Calculated properties

formula	system	theory	remark	lowest-energy charge state over the entire Al0.25Ga0.75N bandgap [e]
S_N substitutional at an N dangling-bond site with two Ga and one Al neighbour, near a SiO2/polar-face Al0.25Ga0.75N interface	1.1 Å into the Al0.25Ga0.75N from interface 2, the N face, (000-1), of Al0.25Ga0.75N against SiO2	HSE06 hybrid DFT	one site in one model; shallow levels aren't counted	0.00
interfacial Al dangling bond backed by three N, with H added, in Si3N4 on the polar faces of Al0.25Ga0.75N	0.7 Å into the Al0.25Ga0.75N from interface 1, the metal face, (0001), of Al0.25Ga0.75N against Si3N4	HISS	one site in one model; shallow levels aren't counted; a lower structure may be missing; a form with H as a separate proton is probably lower	0.00